DFT results

Cu₅PdIn₂SnSb in Pm
functional: r2SCAN
mean distance from Cu to its 11 nearest neighbours: 2.775 Å
mean distance from Pd to its 11 nearest neighbours: 2.803 Å